First-principles data

With r²SCAN, we obtain for tetragonal La2Pd3Zn4Sn (No. 115) a permittivity at 633 nm (ε1) of -6.5 and a permittivity at 633 nm (ε2) of 16.

With r²SCAN, we obtain for tetragonal Ti3Fe2Rh (No. 123) a permittivity at 633 nm (ε1) of 0.41 and a permittivity at 633 nm (ε2) of 23.

Calculations on monoclinic Zr4Rh5Ir (No. 12) with r²SCAN yield a permittivity at 633 nm (ε1) of 4.3 and a permittivity at 633 nm (ε2) of 25.

Calculations on monoclinic Zr3NiGa3 (No. 12) with r²SCAN yield a permittivity at 633 nm (ε1) of 1.3 and a permittivity at 633 nm (ε2) of 16.